First-principles data

crystal  space group  method  result
LiHoS2  R-3m  r²SCAN+rVV10  modulus of rigidity 35 GPa; Young's modulus (Y) 87 GPa
Nb3Te2  I4/mmm  r²SCAN+rVV10  exfoliation energy (E_exf) 29.2 meV/Å^2; exfoliation energy excluding the vdW contribution 7.39 meV/Å^2
ordered ZnSnSb0.5P1.5  C2  the study of doping limits (r²SCAN+rVV10, against HSE06's band edges)  n-type doping limit below the CBM 0.203 eV; p-type Fermi level limit above Ev -0.23 eV
CdAl2O4  R-3  r²SCAN  hydrogenic donor binding energy 176.6 meV; orbit radius of a donor electron in the hydrogenic model 6.5 Å; static permittivity εs in the screened Coulomb potential of a point charge 6.6